crystal; symmetry; system; theory; remark; result
a bilayer of WSiGeN4 (N-Si-N-W-N-Ge-N from the bottom) in AbBcBbA CaAbAaC stacking; -; sites lettered from the bottom, anions in capitals; HSE06 on r²SCAN+rVV10 geometries; not checked against measurements; calculated E_gap 1.56 eV
quartz (SiO2); P3_221, No. 154; Os_Si defect, charge -1, spin 3/2, about C2 symmetry, nucleus: Os with 4 O at 1.93 to 1.94 Å, part of the defect and with the most spin; r²SCAN on HSE06 geometries; -; ∫(ρ↑ − ρ↓) dV over the atom's Voronoi cell 2.202 electrons
Ni(acac)2 + HI → Ni(acac)I + Hacac (gas phase); -; Hacac: acetylacetone (enol), acac: acetylacetonate; transition-state theory with Eckart tunneling on ωB97M-V//ωB97X-D3(BJ) (ωB97X-V for some structures); "this method missed its lab check on rates; a ground state's spin is unsure; overstated, as the saddle lies below the reactants"; "log10(k∞/cm³ molecule⁻¹ s⁻¹) at 100 °C -12.1; log10(k∞/cm³ molecule⁻¹ s⁻¹) at 200 °C -12.3; log10(k∞/cm³ molecule⁻¹ s⁻¹) at 300 °C -12.4; log10(k∞/cm³ molecule⁻¹ s⁻¹) at 400 °C -12.5"
H/Si(100)-(2×1) at 1 ML coverage (one H on each dimerized Si); -; "band of the skeletal bend at CH bonded to two C and Si (mixed with the skeletal bend at CH bonded to two C; the higher in wavenumber of 2 such; one mode per cell) at the reacting site after the step Si-H* + CoCp2 → Si-C5H5* + CoH(C5H5), 1.2 nm² per periodic cell"; r²SCAN+rVV10; "not checked against measurements; the product may have lower forms"; infrared band strength per cell for out-of-plane polarisation 0.2 km/mol
clean cubic TaN(100) in a distorted geometry; -; Zr atom (bonded to 4 N, and to N of the surface) of intact adsorbed Zr(NEtMe)4, θ = 0.65 nm⁻²; PBEsol ΔSCF on r²SCAN+rVV10 geometries; "its lab check passed, but had no case like this; the thin slab distorts; the surface is metastable, as it has a lower form; the slab is probably too thin, so it may be 0.4 eV off; its calibration, in a metal, may not carry over; less sure for a transition metal in a compound"; Zr 3d5/2 BE (vs. EF, one-point calibration to experiment) 180.31 eV
clean iridium (111) surface; -; ordered monolayer of the alcohol C12H26O (R-OH → RO* + ½ H2, R = dodecyl), packing density 3.93 molecules/nm², 1 per supercell; r²SCAN+rVV10 on rev-vdW-DF2 geometries; "this kind of calculation missed its lab check; such changes were mostly too negative"; WF shift vs. uncoated substrate -1.25 eV
rutile SnO2; P4_2/mnm, No. 136; Ca_Sn defect, charge +1, spin 3/2, about Cs symmetry, nucleus: Sn with 6 O at 1.97 to 2.14 Å, 2.14 Å from the atom with the most spin; PBEsol on HSE06 geometries; "the ground state is unsure; not a gapped ground state in this method"; ∫(ρ↑ − ρ↓) dV over the atom's Voronoi cell -0.007 electrons
gas-phase dissociative electron attachment e⁻ + PtCpMe3 → PtCpMe2 + CH3⁻; -; -; B2GP-PLYP-D3(BJ)//ωB97X-D3(BJ); not checked against measurements; thermochemical threshold at 0 K 2.36 eV
ZnO; -; V_Zn-S_O, charge -2, Cs symmetry, local vibrational mode: the highest of 4 found about its light atoms, in a phonon gap; r2SCAN; its lab check passed, but had no case like this; "harmonic frequency 353 cm^-1; harmonic frequency with ³⁴S substituted for the defect's ³²S 346 cm^-1"
the W adatom on Si-terminated C11b WSi2(112); -; top atoms shifted to the lowest form found in the cut's own cell; RPBE; "the same calculation in r2SCAN missed its lab check on pure metals' adatoms; its lowest form is W on Si's site plus Si adatom; a lower path may exist; may depend on the cell's size; uses lower magnetic states in which it wasn't relaxed; this form of the face wouldn't be stable in equilibrium; may not be converged with the cell's size"; "sum of formation and migration energies for diffusion along [11-1], stoichiometric composition at 300 °C 3.61 eV; total activation energy of diffusion (E_form + E_mig), direction perpendicular to [11-1], stoichiometric crystal at 300 °C 3.54 eV"
hexagonal MoC; P-6m2, No. 187; Fe in solid solution, rich limits from the elemental reference phases or the onset of spontaneous vacancy formation, neglecting secondary compound phases; r2SCAN; not checked against measurements; "Mo-rich equilibrium activation enthalpy of interstitial diffusion, with its most stable site as the zero of energy 5.20 eV; C-rich equilibrium activation enthalpy of interstitial diffusion, with its most stable site as the zero of energy 5.63 eV"
a Si dangling bond (backed by three C) near the interface of nitrided SiO2 on the polar faces of 4H-SiC; -; 0.7 Å into the 4H-SiC from interface 1, the Si face, (0001), of 4H-SiC against nitrided SiO2, total charge -1, reaction: Si-H + H in a bond of the channel → bare Si + H2; r²SCAN + transition-state theory with a kT/h prefactor; "one path at one site in one model; only one step of a longer route, starting from an intermediate; the same calculation in HSE06 missed its lab check"; "log10(kf/s⁻¹) with zero-point energy correction at 125 °C -5.1; log10(kf/s⁻¹) with zero-point energy correction at 400 °C 2.5; log10 of the backward rate constant in s⁻¹, including ZPE correction, at 125 °C 3.1; log10 of the backward rate constant in s⁻¹, including ZPE correction, at 400 °C 7.3"